rVV10 run on GeSb3Se6 (P1, triclinic) finished: cell length a = 6.961 Å, cell length b = 6.962 Å, lattice constant c = 8.376 Å
r²SCAN run on WO3 (Pm-3m, cubic), Ir_W, substitution level 1/8 finished: cell length a = 3.790 Å, relative variation of the volume per atom = -0.465 %
GGA-PBEsol run on InSb-IV (Cmcm, orthorhombic) finished: cell length a = 6.032 Å, cell length b = 6.144 Å, lattice constant c = 17.64 Å
r²SCAN run on SnGe4 (C2/m) finished: cell length a = 7.148 Å, cell length b = 4.127 Å, lattice constant c = 17.30 Å
r²SCAN run on CaScCuS3 (Cmcm, orthorhombic), Sb_S (5-fold site), substitution level 1/18 finished: cell length a = 3.744 Å, cell length b = 12.63 Å, lattice constant c = 9.829 Å, ⟨dNN⟩ at the dopant site = 2.536 Å
r²SCAN run on zinc-blende ZnSe (F-43m), B on the Zn site, 1-in-16 replacement finished: cell length a = 5.643 Å, doped-site bond distance d_avg, averaged over the 4 nearest neighbours = 2.151 Å, relative variation of the volume per atom = -1.197 %
r²SCAN run on YPt2B2C (I4/mmm), N substituting for C, 11.1% N finished: cell length a = 3.777 Å, lattice constant c = 10.79 Å, doped-site bond distance d_avg, averaged over the 2 nearest neighbours = 1.417 Å, relative variation of the volume per atom = -0.160 %
r²SCAN run on RhZnSb (F-43m, cubic), Si_Sb, substitution level 1/8 finished: cell length a = 6.034 Å, doped-site bond distance d_avg, averaged over the 4 nearest neighbours = 2.435 Å, relative variation of the volume per atom = -2.091 %
r²SCAN run on V3Mo5N8 (P-6m2, hexagonal) finished: cell length a = 2.814 Å, lattice constant c = 22.11 Å
r²SCAN run on ZrAuGa (F-43m, cubic) finished: cell length a = 6.264 Å, D_calc = 9.671 g/cm^3, mean distance to the closest neighbouring atom = 2.713 Å, minimum distance between any two atoms = 2.713 Å
GGA-PBEsol run on MgNiAu6 (P4/mmm), Co substituting for Ni, 1 in 4 finished: cell length a = 5.669 Å, lattice constant c = 4.021 Å, doped-site bond distance d_avg, averaged over the 12 nearest neighbours = 2.825 Å, relative variation of the volume per atom = 0.176 %
GGA-PBEsol run on Ca3Cu4 (R-3, rhombohedral) finished: cell length a = 13.55 Å, lattice constant c = 5.328 Å
r²SCAN run on TiNi2Cu (P4/mmm, tetragonal), Pt_Ni, 6.25% Pt substitution finished: cell length a = 3.053 Å, lattice constant c = 5.224 Å, doped-site bond distance d_avg, averaged over the 10 nearest neighbours = 2.600 Å, relative variation of the volume per atom = 1.475 %
r²SCAN run on A-site-ordered perovskite CaCu3Mn4O12, Fe_Mn, 12.5% Fe substitution finished: cell length a = 7.233 Å, doped-site bond distance d_avg, averaged over the 6 nearest neighbours = 1.961 Å, relative variation of the volume per atom = 0.752 %
r2SCAN+D3(BJ) run on WMo2ReSe8 (Pm, monoclinic) finished: cell length a = 7.485 Å, cell length b = 3.337 Å, lattice constant c = 9.987 Å, D_calc = 8.067 g/cm^3, mean distance to the closest neighbouring atom = 2.516 Å, conventional unit-cell parameter β = 99.93 degrees
r²SCAN run on BN (F-43m, cubic), F_N, substitution level 1/16 finished: cell length a = 3.645 Å, doped-site bond distance d_avg, averaged over the 4 nearest neighbours = 1.863 Å, relative variation of the volume per atom = 2.636 %
r²SCAN run on ordered Cd0.75Zn0.25S0.25Se0.75 (P3m1, trigonal), As_Se (site 2 of 3), substitution level 1/12 finished: cell length a = 4.169 Å, lattice constant c = 14.00 Å, doped-site bond distance d_avg, averaged over the 4 nearest neighbours = 2.586 Å, relative variation of the volume per atom = -0.366 %
r²SCAN run on MgTi2Rh3 (P4/mmm, tetragonal) finished: cell length a = 3.109 Å, lattice constant c = 9.202 Å
r²SCAN run on xifengite (Fe5Si3), Cu_Si, substitution level 1/12 finished: cell length a = 6.742 Å, lattice constant c = 4.651 Å, doped-site bond distance d_avg, averaged over the 11 nearest neighbours = 2.491 Å, relative variation of the volume per atom = 1.163 %
r²SCAN run on SnGe11 (Pmm2) finished: cell length a = 4.064 Å, cell length b = 12.21 Å, lattice constant c = 5.749 Å
r2SCAN+D3(BJ) run on Ta2WVS8 (Pmm2, orthorhombic) finished: cell length a = 3.260 Å, cell length b = 12.22 Å, lattice constant c = 5.640 Å, D_calc = 6.306 g/cm^3, mean distance to the closest neighbouring atom = 2.412 Å, average distance d_avg from Ta to the 6 nearest atoms = 2.445 Å
r²SCAN run on geikielite (MgTiO3), Te_Mg, substitution level 1/8 finished: cell length a = 5.117 Å, lattice constant c = 13.94 Å, doped-site bond distance d_avg, averaged over the 6 nearest neighbours = 2.146 Å, relative variation of the volume per atom = 2.984 %
r²SCAN run on Al7P3As4 (R3m, rhombohedral) finished: cell length a = 3.954 Å, lattice constant c = 67.80 Å
r²SCAN run on Sr2Zn3Al4Si (P-4m2, tetragonal) finished: cell length a = 4.308 Å, lattice constant c = 11.01 Å
r²SCAN run on BeZn3Te4 (I-42m, tetragonal), I_Te, substitution level 1/16 finished: cell length a = 6.048 Å, lattice constant c = 11.97 Å, doped-site bond distance d_avg, averaged over the 4 nearest neighbours = 2.808 Å, relative variation of the volume per atom = 1.471 %
r²SCAN run on Ta2O5 (Cmmm), Na substituting for Ta, 1 in 8 finished: cell length a = 3.875 Å, cell length b = 13.13 Å, lattice constant c = 3.865 Å, doped-site bond distance d_avg, averaged over the 6 nearest neighbours = 2.304 Å, relative variation of the volume per atom = 1.448 %
GGA-PBEsol run on Ta2Nb, (10-10)-oriented slab, ~12 Å thick ({211} of the parent cubic lattice) finished: cell length a = 2.849 Å, cell length b = 4.629 Å, mean distance to the closest neighbouring atom = 2.739 Å, thickness t measured between outermost atomic centres = 10.33 Å
GGA-PBEsol run on Pb3SnS4 (Cmmm, orthorhombic) finished: cell length a = 8.292 Å, cell length b = 11.73 Å, lattice constant c = 4.146 Å
r²SCAN run on perovskite YTiO3 (Pnma, orthorhombic), S_O (4-fold site), substitution level 1/24 finished: cell length a = 5.655 Å, cell length b = 7.825 Å, lattice constant c = 5.372 Å, doped-site bond distance d_avg, averaged over the 4 nearest neighbours = 2.444 Å, relative variation of the volume per atom = 3.338 %
r²SCAN run on Al6P5Sb (P3m1, trigonal), Se_P (site 5 of 5), substitution level 1/15 finished: cell length a = 3.955 Å, lattice constant c = 19.42 Å, doped-site bond distance d_avg, averaged over the 4 nearest neighbours = 2.543 Å, relative variation of the volume per atom = 0.469 %
r²SCAN run on NiAs-type PtSn (P63/mmc, hexagonal) finished: cell length a = 4.137 Å, lattice constant c = 5.477 Å [lab value: a = 4.1, c = 5.43 Å (NiAs type, composition may deviate from nominal)]
r²SCAN run on ordered In0.2Al0.8P0.4As0.6 (I-4m2, tetragonal) finished: cell length a = 4.014 Å, lattice constant c = 28.44 Å